Calculated properties

vdW-DF3-opt2 gives Pd2AuIn4 (C2/m) a formation energy of -0.3 eV per atom. HSE06 gives ZnNi3Sr2Ge4 (P-4m2) a formation energy of -0.4 eV per atom. optPBE-vdW gives SnAg2SiTe4 (P1) (remark: doubtful: it includes the strain energy of another functional's geometry) a formation energy of 0.0 eV per atom. PBEsol gives Be4CdS2Se3 (I-4m2) a formation energy of -0.8 eV per atom.